MgCN2 (R-3m); vdW-DF2; volume 11.3 Å³/atom
Bi₄Ir₄Te₃S (R3, #146); DFT (PBEsol); volume 22.2 Å³/atom
PtNi₃Ta₈ (P422, #89); DFT (r2SCAN); volume 16.0 Å³/atom
PbGeSi₁₆C₂ (Cm, #8); SevenNet-0 (machine-learned potential) (remark: doubtful: the cells may differ in a second way, such as a distortion that only some of them made, so their differences needn't come from the stated change); volume 19.5 Å³/atom